[HSE06] AgGa₂Ge (space group P4/mmm, No. 123) (remark: doubtful): mean Fermi velocity = 10.42 10⁵ m/s
[r2SCAN] MgCN₂ (space group R3̄m, No. 166) (remark: doubtful): mean lattice thermal conductivity at 300 K = 25.07 W/(m K), lattice thermal conductivity along the c axis at 300 K = 27.00 W/(m K), mean lattice thermal conductivity at 300 K with a single isotope of each element = 25.98 W/(m K)